GdAuSn [F-43m], at the lattice parameters of ScAuSn | MACE-MPA-0 (machine-learned potential) | isotropic shear modulus μ (Hill approximation): 42.53 GPa | VRH Young's modulus: 116.3 GPa | stiffness matrix element C11: 203.9 GPa | stiffness matrix element C12: 118.0 GPa | stiffness matrix element C44: 42.24 GPa | ν (Hill average): 0.368
TiS2, nanosheet | HSEsol | computed smallest direct gap: 1.116 eV
Bi4NO4Br [C2/m], uniaxial strain ε = -3% along [010] | DFT-PBEsol | volume: 17.7 A^3/atom
Al5BAs6 [P3m1] | DFT-r2SCAN | formation energy from the elements: -0.41 eV per atom
HfTi2Nb2N5 [R3m] | MACE-MPA-0 (machine-learned potential) | isotropic shear modulus μ (Hill approximation): 123.1 GPa | VRH Young's modulus: 322.3 GPa | stiffness matrix element C11: 444.7 GPa | stiffness matrix element C12: 180.1 GPa | stiffness matrix element C13: 227.1 GPa | stiffness matrix element C33: 381.4 GPa
LaTiO2Se [P4/mmm] | DFT-PBEsol | density of states within about 0.2 eV of the Fermi energy: 0.367 states/eV per atom
Al3PAs2 [P3m1] | PBE+D3(BJ) | lowest zone-center optical phonon frequency (negative if imaginary): 67.31 1/cm
CeRu4P12 [Im-3] | DFT (LDA) | lowest zone-center optical phonon frequency (negative if imaginary): 86.91 1/cm
Sr2ZrRuO6 [Amm2], under an applied pressure of 2 GPa | DFT-PBEsol | degree of spin polarisation around EF: 11.55 %
Si3C2Ge [Cmc21] | DFT-PBE (remark: doubtful: it includes the strain energy of another functional's geometry) | formation energy from the elements: 0.11 eV per atom
NbPtSe2Te2 [P2/m] | rev-vdW-DF2 | volume: 25.2 A^3/atom
GeSi3O8 [C2], -0.75% biaxial strain in the (001) plane | DFT-PBE | electron band mass: 0.61 m_e